First-principles data

beta-bismuth tetratitanate, substitutional Pb impurity at the Bi site, 1 in 4
functional: DFT (LDA)
remark: doubtful
net magnetic moment of the simulation cell (spin only): 0.333 Bohr magnetons
highest spin magnetic moment among all atomic sites: 0.065 Bohr magnetons

wolframite-type manganese molybdate in P2/c, substitutional Fe impurity at the Mn site, 1 in 4
functional: vdW-DF-C09
remark: not the ground state; doubtful: the moment doesn't fit the electron count, so bands are partly filled on this k-mesh
net magnetic moment of the simulation cell (spin only): 18.77 Bohr magnetons
highest spin magnetic moment among all atomic sites: 4.118 Bohr magnetons

gallium selenide (GaSe), substitutional Si impurity at the Ga site in a sheet, under +2% of biaxial strain in its plane, 1 in 18
functional: hybrid DFT (HSE06)
remark: doubtful
net magnetic moment of the simulation cell (spin only): 1 Bohr magnetons

GeSn3PO7 in Pmm2, far pair
functional: DFT (PBE)
remark: doubtful
net magnetic moment of the simulation cell (spin only): 2 Bohr magnetons
highest spin magnetic moment among all atomic sites: 0.376 Bohr magnetons
pairwise interaction energy ΔE_int (positive = repulsive): 0.344 eV

anticotunnite cesium selenide, neutral H in an interstitial position, 24-atom cell
functional: DFT (PBEsol)
net magnetic moment of the simulation cell (spin only): 1 Bohr magnetons
highest spin magnetic moment among all atomic sites: 0.185 Bohr magnetons

YMn2O4 in C2/c, Fe substituting for Mn (site 1 of 2), 25% Fe
functional: vdW-DF-cx
remark: not the ground state
net magnetic moment of the simulation cell (spin only): 17 Bohr magnetons
highest spin magnetic moment among all atomic sites: 4.548 Bohr magnetons

magnesium hafnium zirconium oxide (Mg4HfZrO8) in C2/m, neutral Hf-on-Mg antisite (6-fold site), 28-atom cell
functional: vdW-DF2
remark: doubtful: the moment doesn't fit the electron count, so bands are partly filled on this k-mesh
net magnetic moment of the simulation cell (spin only): 1.441 Bohr magnetons
highest spin magnetic moment among all atomic sites: 0.634 Bohr magnetons

InGa3AlAs5 in Cm, neutral Ga interstitial, 30-atom cell
functional: DFT (r2SCAN)
remark: doubtful
net magnetic moment of the simulation cell (spin only): 0.332 Bohr magnetons
highest spin magnetic moment among all atomic sites: 0.021 Bohr magnetons

Cd3ZnS4 in P-42m, neutral Cd vacancy (site 2 of 2), under -0.5% of biaxial strain in the (001) plane, 32-atom cell
functional: DFT (r2SCAN)
remark: doubtful: the moment doesn't fit the electron count, so bands are partly filled on this k-mesh
net magnetic moment of the simulation cell (spin only): 1.472 Bohr magnetons
highest spin magnetic moment among all atomic sites: 0.170 Bohr magnetons

Al4Sb3P in P-43m, neutral native Sb interstitial, 32-atom cell
functional: HSEsol
remark: doubtful
net magnetic moment of the simulation cell (spin only): 1 Bohr magnetons

α-RbC2N3, neutral native N interstitial, 24-atom cell
functional: DFT (PBE)
net magnetic moment of the simulation cell (spin only): 1 Bohr magnetons
highest spin magnetic moment among all atomic sites: 0.297 Bohr magnetons

Ga8Se7S in P3m1, As substituting for Se (site 4 of 7), 14.3% As
functional: DFT (LDA)
remark: doubtful
net magnetic moment of the simulation cell (spin only): 0.073 Bohr magnetons
highest spin magnetic moment among all atomic sites: 0.031 Bohr magnetons

zirconium tetrachloride (ZrCl4) in P2/c, neutral Cl monovacancy (2-fold site), 30-atom cell
functional: SCAN
net magnetic moment of the simulation cell (spin only): 1 Bohr magnetons
highest spin magnetic moment among all atomic sites: 0.392 Bohr magnetons

InGa3Se3S in P3m1, substitutional Ge impurity at the Ga site (next to 1 In and 3 Se), 1 in 12
functional: PBE+D3(BJ)
remark: doubtful: the moment doesn't fit the electron count, so bands are partly filled on this k-mesh
net magnetic moment of the simulation cell (spin only): 0.734 Bohr magnetons
highest spin magnetic moment among all atomic sites: 0.076 Bohr magnetons

2H-aluminum nitride, neutral N monovacancy, 36-atom cell
functional: DFT (r2SCAN)
net magnetic moment of the simulation cell (spin only): 1 Bohr magnetons
highest spin magnetic moment among all atomic sites: 0.044 Bohr magnetons

manganese oxide (Mn5O8) in C2/m, neutral native O interstitial, 26-atom cell
functional: DFT (r2SCAN)
remark: doubtful: this method may have relaxed the cell to another structure than the given one
net magnetic moment of the simulation cell (spin only): 2 Bohr magnetons
highest spin magnetic moment among all atomic sites: 3.799 Bohr magnetons

magnesium zinc oxide (Mg3ZnO4) in R-3m, neutral Mg monovacancy (site 1 of 2), 32-atom cell
functional: DFT (PBEsol)
net magnetic moment of the simulation cell (spin only): 2.001 Bohr magnetons
highest spin magnetic moment among all atomic sites: 0.239 Bohr magnetons

GaAl2Sb2As in P3m1, substitutional Se impurity at the Sb site (next to 1 Al and 3 Ga), 1 in 8
functional: hybrid DFT (HSE06)
remark: doubtful
net magnetic moment of the simulation cell (spin only): 0.000 Bohr magnetons
highest spin magnetic moment among all atomic sites: 0.000 Bohr magnetons

GeSi5C6 in P3m1, neutral Cu in an interstitial position, 48-atom cell
functional: DFT (PBE)
remark: doubtful
net magnetic moment of the simulation cell (spin only): 0.449 Bohr magnetons
highest spin magnetic moment among all atomic sites: 0.020 Bohr magnetons

Mg2Hg2SeTe3 in Pmm2, substitutional Sb impurity at the Te site (site 2 of 2), 16.7% Sb
functional: rSCAN
remark: doubtful: the moment doesn't fit the electron count, so bands are partly filled on this k-mesh
net magnetic moment of the simulation cell (spin only): 0.715 Bohr magnetons
highest spin magnetic moment among all atomic sites: 0.143 Bohr magnetons

Ge3Si3N8 in P-6, neutral native N interstitial, 28-atom cell
functional: DFT (r2SCAN)
net magnetic moment of the simulation cell (spin only): 1 Bohr magnetons
highest spin magnetic moment among all atomic sites: 0.364 Bohr magnetons

germanium nitride (Ge3N4) in I-43d, substitutional C impurity at the N site, 3.12% C
functional: r²SCAN+D3(BJ)
net magnetic moment of the simulation cell (spin only): 1 Bohr magnetons
highest spin magnetic moment among all atomic sites: 0.458 Bohr magnetons

InGa3SeS3 in P3m1, substitutional As impurity at the Se site, 1 in 4
functional: r²SCAN+D4
net magnetic moment of the simulation cell (spin only): 1 Bohr magnetons
highest spin magnetic moment among all atomic sites: 0.172 Bohr magnetons

tetragonal lanthanum oxyfluoride, neutral native La interstitial, 24-atom cell
functional: DFT (PBE)
net magnetic moment of the simulation cell (spin only): 1 Bohr magnetons
highest spin magnetic moment among all atomic sites: 0.510 Bohr magnetons

TlSbO2 in P4mm, substitutional Ge impurity at the Sb site, under -2.25% of biaxial strain in the (001) plane (on the ordered crystal's own axes), 1 in 8
functional: r²SCAN+rVV10
remark: doubtful
net magnetic moment of the simulation cell (spin only): 0.415 Bohr magnetons
highest spin magnetic moment among all atomic sites: 0.099 Bohr magnetons

SnSiC2 in P3m1, Al substituting for Sn (site 1 of 3), 1 in 9
functional: DFT (PBEsol)
remark: doubtful
net magnetic moment of the simulation cell (spin only): 0.248 Bohr magnetons
highest spin magnetic moment among all atomic sites: 0.017 Bohr magnetons

indium gallium nitride (InGaN2) in P-4m2, neutral In monovacancy, under -0.5% of biaxial strain in the (001) plane (on the ordered crystal's own axes), 32-atom cell
functional: DFT (PBEsol)
net magnetic moment of the simulation cell (spin only): 3 Bohr magnetons
highest spin magnetic moment among all atomic sites: 0.457 Bohr magnetons

Ga3BAs4 in P-43m, neutral H in an interstitial position, 32-atom cell
functional: PW91
net magnetic moment of the simulation cell (spin only): 0.985 Bohr magnetons
highest spin magnetic moment among all atomic sites: 0.260 Bohr magnetons

magnesium zinc oxide (MgZnO2) in R3m, neutral Mg monovacancy, 28-atom cell
functional: DFT (r2SCAN)
net magnetic moment of the simulation cell (spin only): 2 Bohr magnetons
highest spin magnetic moment among all atomic sites: 0.416 Bohr magnetons

HfZrTi2O8 in Pmm2, N substituting for O (site 4 of 8), 1 in 16
functional: DFT (r2SCAN)
net magnetic moment of the simulation cell (spin only): 1 Bohr magnetons
highest spin magnetic moment among all atomic sites: 0.629 Bohr magnetons

cesium nickel chloride (CsNiCl3) in P63/mmc, substitutional Cu impurity at the Ni site, 16.7% Cu
functional: DFT (r2SCAN)
net magnetic moment of the simulation cell (spin only): 11 Bohr magnetons
highest spin magnetic moment among all atomic sites: 1.578 Bohr magnetons

GeSiO4 in I-4, substitutional Ga impurity at the Si site, 1 in 5
functional: DFT (PBE)
net magnetic moment of the simulation cell (spin only): 1 Bohr magnetons
highest spin magnetic moment among all atomic sites: 0.174 Bohr magnetons